First-principles data

Within transition-state theory on ωB97M-V//r2SCAN+rVV10, the reaction O-H* + Ru(dmpd)2 → O-Ru(dmpd)* + Hdmpd (Ru(dmpd)2 = bis(2,4-dimethylpentadienyl)ruthenium) at a full inhibitor layer of bis(dimethylamino)dimethylsilane (bound by SiMe2(NMe2)2 + H* → SiC4H12N* + C2H7N; 2.1 per nm²) on amorphous SiO$_2$ film surface with an areal OH density of 4.1/nm² (1.45 nm² slab cell, gas phase at 10 Pa) (remark: not checked against measurements; from a constrained structure, not a true saddle; one patch of a glass that a learned potential made; the slab has a lower form; with estimated vibrations) is found to have a Arrhenius activation energy of the reaction from the adsorbed state (250 °C) of 1.81 eV, a log10 of the rate constant of the reaction from the adsorbed state in s⁻¹ (250 °C) of -3.9, a log10 of the reverse rate constant in s⁻¹ (250 °C) of 8.4 and a log10 of the reaction probability per collision (250 °C) of -14.4.